| Formula | Space group | Case | Theory | Remark | ΔEf [eV] |
|---|---|---|---|---|---|
| B2 TiZn | Pm-3m | neutral Ti-on-Zn antisite, 32-atom cell, Zn-rich | DFT-LDA | doubtful: it includes the strain energy of another functional's geometry | 1.24 |
| orthorhombic La5Rh2Bi | Fmmm | point defect Rh_Bi^{0}, 32-atom cell, from the pure elements | DFT (r2SCAN) | - | 1.51 |